Computed values

diamond cubic Si [Fd-3m], Ag on a lattice site, charge 0, spin 1/2, about Cs symmetry, nucleus: Si with 4 Si at 2.35 to 2.37 Å, 2.35 Å from the atom with the most spin, mean of 2 alike / HSE06 (remark: not the lowest state that a search found; not HSE06's ground state; may be spin-contaminated; sensitive to the k-mesh; rough, as it's sensitive to the k-mesh; the isotropic part lacks core polarization) / Si-29 contact hyperfine constant: 18.1 MHz / ²⁹Si anisotropic hyperfine parameter b (with A∥ = a + 2b): 3.13 MHz